## Ta(110)/LaAlO<sub>3</sub>(11−20) (rhombohedral perovskite structure) interface
r2SCAN+rVV10 results
remark: this method failed a lab check: a work of adhesion's change between two substrates
work of separation: 2.05 J/m²
work of adhesion (at most twice the metal's surface energy): 2.05 J/m²
contact angle: 106 degrees

## ScVO<sub>4</sub>(101) with a Pt(100) overlayer
r2SCAN+rVV10 with HSE06 band edges results
remark: this method failed a lab check: a barrier's change between two metals on one substrate
electron barrier: 1.08 eV
hole barrier: 3.06 eV

## Sb(0001)/NiPS<sub>3</sub>(001)
r2SCAN+rVV10 results
shortest distance across: 3.54 Å
interface dipole: -0.457 eV

## cubic perovskite BaNbO<sub>3</sub>
r²SCAN results
density: 6.70 g/cm³
energy above competing phases: -22 meV/atom
cohesive energy: 6.50 eV/atom

## InP/Al<sub>0.8125</sub>Ga<sub>0.1875</sub>As<sub>0.5</sub>Sb<sub>0.5</sub> interface grown on InP(110)
HSE06 with spin–orbit coupling results
electron barrier from the first layer into the second: 0.625 eV
hole barrier from the first layer into the second: -0.480 eV
calculated first layer's gap: 1.38 eV
calculated second layer's gap: 1.53 eV

## Sr<sub>2</sub>PdO<sub>3</sub>(001)/hexagonal MoTe<sub>2</sub>(0001)
r2SCAN+rVV10 results
work of separation: 0.420 J/m²
shortest distance across: 3.32 Å
interface dipole: -1.00 eV

## NdZn(100)/Ag<sub>2</sub>BaS<sub>2</sub>(0001), coincidence cell 2
r2SCAN+rVV10 results
shortest distance across: 2.86 Å
interface dipole: -0.516 eV

## LaMg<sub>3</sub>(110)/AgInTe<sub>2</sub>(110)
r2SCAN+rVV10 results
shortest distance across: 2.76 Å
interface dipole: -0.865 eV

## P4/mmm MnIr(110) on P-3m1 La2O3(01-11)
r2SCAN+rVV10 results
remark: this method failed a lab check: work of separation
work of separation: 1.50 J/m²

## AlInP<sub>2</sub>(001) [zincblende (100)]/TiO<sub>2</sub>(100) (P4<sub>2</sub>/mnm)
r2SCAN+rVV10 results
work of separation: 0.443 J/m²
shortest distance across: 2.17 Å
interface dipole: -0.885 eV

## P4/mmm Ba2Nb5O9(001) on Fm-3m Rb2O(111)
r2SCAN+rVV10 with HSE06 band edges results
remark: this method failed a lab check: a barrier's change between two metals on one substrate
electron barrier: 0.858 eV
hole barrier: 1.89 eV

## P63/mmc Ta4AlC3(0001) on Fm-3m Mg2Si(111)
r2SCAN+rVV10 with HSE06 band edges results
remark: this method failed a lab check: a barrier's change between two metals on one substrate
electron barrier: 0.00996 eV
hole barrier: 0.528 eV